Density: calculated and measured

MnS (P63mc)
- expt.: 3.248 g/cm³ (wurtzite)
- calculated, hybrid DFT (HSE06): 3.25 g/cm³

Ca2MnAl2Si3O12(OH) (P21/m)
- expt.: 3.4 g/cm³ (piemontite)
- calculated, r2SCAN+U: 3.48 g/cm³

CsSbSe2 (P21/c)
- expt.: 4.92 g/cm³ (direct density measurement)
- calculated, r2SCAN+rVV10: 4.87 g/cm³
- calculated, DFT (r2SCAN): 4.64 g/cm³

KCd(OCN)3 (Pnma)
- expt.: 2.65 g/cm³
- calculated, DFT (r2SCAN): 2.73 g/cm³
- calculated, r2SCAN+rVV10: 2.81 g/cm³

SrPbO3 (Pnma)
- expt.: 7.79 g/cm³ (orthorhombic distorted perovskite)
- expt.: 7.828 g/cm³ (perovskite, from unit-cell volume)
- calculated, r2SCAN+rVV10: 7.26 g/cm³
- calculated, DFT (PBE): 7.42 g/cm³

lanarkite-type Pb2MoO5
- expt.: 7.1 g/cm³ (single crystal)
- calculated, DFT (PBEsol): 7.1 g/cm³
- calculated, DFT (PBE): 6.57 g/cm³
- calculated, rev-vdW-DF2: 6.98 g/cm³

goosecreekite (CaAl2Si6O16·5H2O)
- expt.: 2.21 g/cm³ (goosecreekite)
- expt.: 2.23 g/cm³ (goosecreekite, single crystal)
- calculated, DFT (r2SCAN): 2.22 g/cm³

LiGaGe-type LiZnSb
- expt.: 5.222 g/cm³ (GaGeLi type)
- calculated, DFT (PBE): 5.168 g/cm³
- calculated, DFT (PBEsol): 5.418 g/cm³
- calculated, DFT (r2SCAN): 5.31 g/cm³

BaAg (Pnma)
- expt.: 5.68 g/cm³ (FeB type, X-ray diffraction)
- calculated, DFT (PBEsol): 6 g/cm³
- calculated, DFT (r2SCAN): 5.63 g/cm³
- calculated, r2SCAN+rVV10: 5.81 g/cm³

Te3Cl2 (P21/c)
- expt.: 4.9 g/cm³ (single crystal, observed density, direct density measurement)
- expt.: 4.98 g/cm³ (single crystal, X-ray)
- calculated, r2SCAN+D4: 4.38 g/cm³
- calculated, r2SCAN+D3(BJ): 4.865 g/cm³
- calculated, r2SCAN+rVV10: 4.88 g/cm³

olivine-type Ca2GeO4
- expt.: 3.53 g/cm³ (γ, olivine type)
- calculated, hybrid DFT (HSE06): 3.54 g/cm³
- calculated, r2SCAN+U: 3.56 g/cm³
- calculated, DFT (r2SCAN): 3.56 g/cm³

MnSeO4 (Pnma)
- expt.: 4.157 g/cm³ (β, ZnSO4 type, X-ray density)
- calculated, r2SCAN+U: 4.04 g/cm³
- calculated, r2SCAN+U+rVV10: 4.12 g/cm³